{"compound": "initially bare CoSi2(111), ending in a Si-Co-Si trilayer, after adsorbing 0.9 F per nm²", "system": "reaction 1/2 F2(g) → F(surface), 1.10 nm² cell", "method": "RPBE//r²SCAN+rVV10", "remark": "not checked against measurements", "mean reaction energy (from zero up to this coverage) [eV]": -3.45}
{"compound": "an adatom of Cl on free-standing monolayer 1T-HfS2", "method": "HSE06", "remark": "such sites, shapes and spins missed their lab check", "net spin moment (charge +1) [μB]": 0.0, "distance from the Cl atom to its nearest neighbour, S (charge +1) [Å]": 2.00, "height of the Cl atom above the sheet's outer atomic plane (charge +1) [Å]": 1.92, "Bader charge of the Cl atom (charge +1) [e]": -0.16, "net spin moment (charge 0) [μB]": 1, "distance from the Cl atom to its nearest neighbour, S (charge 0) [Å]": 2.35}
{"compound": "hydroxylated α-Al2O3(0001) termination with 15.3 μ-OH/nm²", "system": "Al atom (in C4H10AlO; bonded to O and C, and to 2 O of the surface) of the adsorbed product of the step O-H* + AlMe2(OiPr) → O-AlMe(OiPr)* + CH4, coverage 0.73 per nm²", "method": "HSE06 ΔSCF on r²SCAN+rVV10 geometries", "remark": "its lab check passed, but had no case like this; its calibration, in a metal, may not carry over; the product may have lower forms", "core-level Al 2p3/2 binding energy (from the vacuum level of the adsorbate-free surface, calibrated to one measured line) [eV]": 77.34}
{"compound": "pristine p(2×2)-reconstructed Si(100) with buckled dimers", "system": "Br atom (in Br3Ti; bonded to Ti) of reacted TiBr4 (split into Br3Ti (on Si) and Br (on Si)), coverage 0.85 per nm²", "method": "r²SCAN ΔSCF on r²SCAN+rVV10 geometries", "remark": "its lab check passed, but had no case like this; other products may be lower; less sure, as electrons probably drifted into a level that the hole pulls down", "core-level Br 3d5/2 binding energy (from the vacuum level of the adsorbate-free surface, calibrated to one measured line) [eV]": 73.96}